Calculated properties

Q: What does PBEsol on r2SCAN geometries give for substitutional Al solute on the W site at a coherent (112) twin boundary in W in Im$\bar{3}$m, No. 229 (remark: not checked against measurements)?
A: The segregation energy at the site closest to the fault plane (negative = bound) is 0.092 eV and the E$_{seg}$ at the most stable site near the fault, negative for binding is -0.125 eV.

Task: estimate the LAK on r2SCAN geometries result for a Ga atom (bonded to 5 O; 3.43 Å from the defect) at an O vacancy (charge 0; the missing O was bonded to 1 In, 1 Ga and 1 Zn; nearest metals In at 1.6 Å, Ga at 1.6 Å, Zn at 2.7 Å, Zn at 3.1 Å and Ga at 3.4 Å) in a-InGaZnO$_{4}$ (remark: such values missed their lab check; a learned potential made the glass; the sign means little, as η is near 1).
Answer: gallium-71 quadrupolar coupling C_Q 10.6 MHz

Q: What does GGA-PBEsol give for CaPb in P4/mmm (r2SCAN structure) (remark: the lattice has imaginary phonons at 295 K in one or more functionals)?
A: The a-axis ρ₀λ figure of merit in the constant-mean-free-path approximation is 11.1 ×10⁻¹⁶ Ω m², the resistivity–mean free path product for transport along c, constant-λ approximation is 35.6 ×10⁻¹⁶ Ω m² and the ρλ (constant λ, from direction-averaged σ) is 14.4 ×10⁻¹⁶ Ω m².

Task: estimate the rev-vdW-DF2//r2SCAN+rVV10 result for the reaction Hhfac → hfac* + H* (by O-H scission, opening one of the surface's Si-N bonds; Hhfac = hexafluoroacetylacetone (enol)) on amorphous Si3N4 with 4.3 NH2 and 4.3 NH per nm² (1.16 nm² cell) (remark: r2SCAN+rVV10 missed its lab check on barriers; its edge-sharing tetrahedra may be unusually reactive; one patch of a glass that a learned potential made; the slab has a lower form).
Answer: reaction barrier from the adsorbed state 0.17 eV, transition-state energy referenced to the reactants at infinite separation -0.56 eV and max ΔE‡ from a minimum on the path 0.48 eV